Computed values

* zircon-type terbium arsenate, electrons in the conduction band: HSE06 Seebeck coefficient at 600 K (doping 1e+18 per cm³) -480 μV/K, Seebeck coefficient at 600 K (doping 1e+19 per cm³) -285 μV/K, Seebeck coefficient at 600 K (doping 1e+20 per cm³) -115 μV/K